Calculated properties

cubic ZrRu$_{3}$C (space group Pm-3m, #221); Meep, on r2SCAN; polarization extinction ratio (PER) of the wire grid at 365 nm: 45.5 dB; WGP transmittance at 365 nm: 64 %